4H-silicon carbide, Cl_C center, 4H polytype, charge +1, on the C site with 4 Si at 1.88 to 1.90 Å, atom: Cl with 4 Si at 2.25 to 2.62 Å, part of the defect / PBEsol ΔSCF on r2SCAN geometries (remark: such values missed their lab check, which had only other elements; the ground state's spin is unsure) / Cl 2p core-level shift with respect to Cl_C in the +3 charge state: -1.12 eV
zinc-blende CdTe (F-43m), Cl on Te's site next to a vacancy of Cd, charge -1, atom: Cl with 3 Cd at 2.74 Å, part of the defect / HSE06 ΔSCF on r2SCAN geometries (remark: such values missed their lab check, which had only other elements) / Cl 2p core-level shift with respect to Cl_Te in the +1 charge state: -0.54 eV